Calculated properties

compound; case; method; remark; total electron-impact ionization cross section at the peak [Å²]; energy of the electron-impact ionisation cross-section maximum [eV]
gaseous InHMe; name: hydrido(methyl)indium; binary-encounter-Bethe (BEB) theory on Hartree-Fock orbitals with an ωB97M-V threshold; not checked against measurements; 7.99; 68
gaseous ZrCl2(NEtMe); name: dichloro(ethylmethylamido)zirconium; binary-encounter-Bethe (BEB) theory on Hartree-Fock orbitals with an ωB97M-V threshold; "not checked against measurements; Hartree-Fock's electronic state may differ from DFT's"; 20.4; 73
gaseous GeF2I2; name: difluorodiiodogermane; binary-encounter-Bethe (BEB) theory on Hartree-Fock orbitals with an ωB97M-V threshold; not checked against measurements; 13.3; 68
gaseous SnCl3(acac); name: (acetylacetonato)trichlorotin; binary-encounter-Bethe (BEB) theory on Hartree-Fock orbitals with an ωB97M-V threshold; not checked against measurements; 24.9; 78